First-principles data

α-Ta2C in P-3m1, +3.38% shear strain between [1-100] and [0001] by LDA => mean Fermi speed 3.977 10⁵ m/s, E_strain 5.479 meV atom⁻¹, shear stress 3.582 GPa
PdCo2Pt5Ni2 in P2/m by r²SCAN => electronic density of states near the Fermi level (within about 0.2 eV) 0.826 states/eV per atom, spin polarisation near the Fermi level -51.12 %, maximum spin magnetic moment on a single atom 2.215 μ_B
Fe2Ni9Ge in P4/mmm by LDA (remark: doubtful: it includes the strain energy of another functional's geometry) => ΔE_f -0.13 eV per atom
ordered MgHf0.5Ti0.5N2 in P-1, P-1 configuration by PBEsol (remark: doubtful: the cells may differ in a second way, such as a distortion that only some of them made, so their differences needn't come from the stated change) => m_e* 0.40 m_e
In4AlN3As2 in Cm by PET-OMAD-S (machine-learned potential) => bulk modulus K 95 GPa
ordered Zr0.5Ti0.5PdSi in P-4m2 by N12 (remark: without LO-TO splitting) => highest-frequency Γ mode without LO–TO splitting 335 cm-1
Ni2CuSn in P4/mmm by SCAN+rVV10 => electronic density of states near the Fermi level (within about 0.2 eV) 0.507 states/eV per atom, mean Fermi speed 4.965 10⁵ m/s
In3AsSb2 in P-3m1, under uniaxial strain of -0.8% in the [0001] direction by r²SCAN => electronic density of states near the Fermi level (within about 0.4 eV) 0.500 states/eV per atom, E_strain 0.321 meV atom⁻¹, uniaxial stress (tension positive) -0.417 GPa
Hg3GeO4 in P1, ε_biax = -1.5% in the (100) plane by r2SCAN+rVV10 => calculated lowest direct bandgap 2.410 eV
In4GaScP6 in Pmm2 by vdW-DF => m_e* 0.17 m_e
Rb2KAg3Sb2 in R-3m, +1% biaxial strain in the (10-10) plane by PBEsol+D3 => calculated lowest direct bandgap 1.412 eV
FeMn3Ni3 in R3m, under uniaxial strain of +0.8% in the [0001] direction by r²SCAN => mean transverse normal strain -0.155 %
LiCdInSe3 in Cm, biaxially strained by +3% in the (010) plane, cell otherwise fixed by HSE06 => mean distance to the closest neighbouring atom 2.609 Å, shortest Cd–neighbor distance in the first coordination shell 2.655 Å, maximum first-shell Cd–neighbour separation r_max 2.757 Å
CoPt2Ni3Si6 in P4mm, under uniaxial strain of -0.5% in the [110] direction by r²SCAN => mean transverse normal strain 0.098 %
Zr3AlO in Cmcm, +1.5% biaxial strain in the (001) plane by r²SCAN => lattice parameter a 3.441 Å, b lattice parameter 11.60 Å, c 8.800 Å, ρ 5.988 g/cc, mean distance to the closest neighbouring atom 2.414 Å, shortest Al–neighbor distance in the first coordination shell 2.840 Å
SnSeTe in P2_1/m by HSE06+D3(BJ) => calculated energy gap 0.00 eV